1. tetragonal Au2 Ni3 Zn3 in P-4m2, No. 115: WC (remark: doubtful: it includes the strain energy of another functional's geometry) heat of formation -0.15 eV per atom
2. Na4LiSbO5 in Cm: AM05 (remark: doubtful: it includes the strain energy of another functional's geometry) heat of formation -1.51 eV per atom